{"formula": "free-standing GeO2 in the rutile structure (P42/mnm, (100) slab, thickness = 6 cation layers)", "case": "(2×2) surface cell of 51 Å², 5 H2O adsorbed per side", "xc": "r2SCAN on r2SCAN+rVV10 geometries", "remark": "the same calculation in r2SCAN+rVV10 missed its lab check", "γ_surf (mean of both faces, relative to the crystal and free H2O at 0 K) [J/m²]": -0.38, "binding energy per adsorbed H2O relative to the pristine film (negative for favorable binding) [eV]": -0.992}
{"formula": "unsupported 6-cation-layer Hf0.5Zr0.5O2 (010) slab cleaved from the antipolar Pbca phase", "case": "indices based on a 10.0 × 5.2 × 5.1 Å unit cell, alternating Hf/Zr layers, 2 NH substituted for O per 51 Å² on each side", "xc": "r2SCAN on r2SCAN+rVV10 geometries", "remark": "not checked against measurements", "γ_surf (mean of both faces, relative to the crystal and free NH3 and H2O at 0 K) [J/m²]": 2.42, "formation energy relative to bulk monoclinic P21/c and gas-phase NH3 and H2O at 0 K [meV per cation]": 680.8, "ΔE_bulk of the parent phase relative to the m-phase (P21/c) [meV per cation]": 40.9}
{"formula": "4-cation-layer brookite TiO2(210) slab in vacuum", "case": "indices for (a, b, c) = (9.2, 5.4, 5.1) Å, 4 HF(ads) per 73 Å² on each side", "xc": "one-shot HSE06 on r2SCAN+rVV10 orbitals and geometries", "remark": "not checked against measurements", "γ_surf (mean of both faces, relative to the crystal and free HF at 0 K) [J/m²]": -0.48, "binding energy per adsorbed HF relative to the pristine film (negative for favorable binding) [eV]": -1.415}
{"formula": "freestanding (010)-oriented ZrO2 thin film 6 cation layers thick, cut from the ferroelectric orthorhombic Pca2_1 phase", "case": "bulk P ∥ c, clean slab", "xc": "LDA on r2SCAN+rVV10 geometries", "remark": "not checked against measurements; it may have no barrier to the lower form; only metastable", "γ_surf (mean of both faces) [J/m²]": 1.93, "energy with respect to the bulk monoclinic (P21/c) phase [meV per cation]": 578.2, "absolute electrostatic potential energy difference between the vacuum regions on either side of the slab [eV]": 0.00}
{"formula": "freestanding (-201)-oriented film of θ-phase Al2O3 (C2/m, 6 cation layers thick)", "case": "Miller indices referred to a 11.8 × 2.9 × 5.6 Å cell, 2×1 surface cell, 2 HF adsorbed per 41 Å² cell on each surface", "xc": "LDA on r2SCAN+rVV10 geometries", "remark": "not checked against measurements", "γ_surf (mean of both faces, relative to the crystal and free HF at 0 K) [J/m²]": -0.47, "0 K formation energy E_f relative to bulk corundum (R-3c) and HF(g) [meV per cation]": 27.1, "parent-phase energy relative to α-corundum (R-3c) [meV per cation]": 127.8, "binding energy per adsorbed HF relative to the pristine film (negative for favorable binding) [eV]": -2.466}
{"formula": "slab model of the orthorhombic Pbcn HfO2 (011) surface (free-standing, 3 cation layers)", "case": "clean slab, indexed to a 4.9 × 5.7 × 5.2 Å bulk cell", "xc": "LDA on r2SCAN+rVV10 geometries", "remark": "not checked against measurements; it may have no barrier to the lower form; only metastable", "γ_surf (mean of both faces) [J/m²]": 2.06, "energy with respect to the bulk monoclinic (P21/c) phase [meV per cation]": 1809.7, "absolute electrostatic potential energy difference between the vacuum regions on either side of the slab [eV]": 0.14}